Calculated properties

[DFT-r2SCAN] AuIn3As2Te2 (P-4m2), +2.25% shear strain between [110] and [001]: ΔE vs. the undeformed cell = 1.340 meV per atom, shearing stress = 0.622 GPa
[DFT-r2SCAN] tetragonal Ag2AlBS4 (I-4, tetragonal), under biaxial strain of -0.75% in the (001) plane: static εr = 8.4
[DFT-r2SCAN] D1a WNi4, +2% [100] uniaxial strain (remark: without LO-TO splitting): highest optical phonon frequency at Γ = 268 cm⁻¹
[rVV10] monoclinic TiSn2Se6 (C2/m, monoclinic), -2.4% [010] uniaxial strain: wavenumber of the lowest-lying optical phonon at the Brillouin zone centre (negative if imaginary) = -36.87 cm⁻¹
[DFT-HSE06] L12 FePd3 (Pm-3m, cubic), at 10 gigapascals: volume per atom = 13.8 Å³ per atom
[PET-OMAD-S (machine-learned potential)] tetragonal MgHf2Sn (P4/mmm, tetragonal): ΔEf = -0.21 eV per atom
[r2SCAN-L] tetragonal MoAl (P4/nmm, tetragonal): computed bandgap = 0.00 eV
[DFT-HSE06] monoclinic La2Zn3Hg3Si2 (C2, monoclinic): electronic DOS in a window of about ±0.4 eV centered on the Fermi energy = 0.216 states/eV per atom, E_mix (ref. LaZn3Si and LaHg3Si, both I4mm) = -20.88 meV per atom